MgCuGa (Amm2) by DFT (r2SCAN) => volume 15 Å³ per atom
La3AgSnS7 (P63) by DFT (r2SCAN) => volume 24 Å³ per atom
CaCu2Zn9 (I41/amd) by DFT (r2SCAN) => volume 15 Å³ per atom
PtGeTe (P213) by DFT (r2SCAN) => volume 21 Å³ per atom